Calculated properties

Formula & Case & Functional & Remark & Result \\
\hline
dissociative electron capture by gaseous (SiH$_{3}$)$_{2}$O to give SiH$_{2}$(OSiH$_{3}$) + H⁻ & - & r2SCAN-D4//ωB97X-D3(BJ) & not checked against measurements & thermodynamic threshold energy at 0 K 3.07 eV \\
N loss from adsorbed NHN to give NH* and N* on β-Mo$_{2}$N(001) with Mo/N termination & - & harmonic transition-state theory on RPBE//rev-vdW-DF2 & - & log10 k$_{fwd}$ (s⁻¹) at 200 °C 2.8; log10 k$_{fwd}$ (s⁻¹) at 300 °C 4.7; log10 k$_{fwd}$ (s⁻¹) at 400 °C 6.0; log10 of the reverse rate constant in s⁻¹ at 300 °C, per site at unit coverages -7.4 \\
amorphous Ga-Zn oxide (Ga:Zn = 1:2) & O atom (bonded to 1 Ga and 2 Zn; 3.17 Å from the defect) at an O vacancy holding one H (charge -1; as H on metal; the missing O was bonded to 4 Zn; nearest metals Zn at 1.6 Å, Zn at 1.8 Å, Zn at 1.9 Å, Zn at 2.1 Å and Zn at 2.9 Å) & HSE06 on r2SCAN geometries & such values missed their lab check; a learned potential made the glass; it may ionize in a larger cell; metals trap two of the electrons, and in HSE06 such forms are almost never as stable as charge +1 & ¹⁷O NMR quadrupolar coupling parameter C_Q 3.30 MHz \\
decomposition of adsorbed CNH$_{2}$ to adsorbed NH$_{2}$ and adsorbed atomic carbon on the Ni(111) surface & - & rev-vdW-DF2 & this method missed its lab check & transition-state energy relative to the adsorbed reactant 1.87 eV \\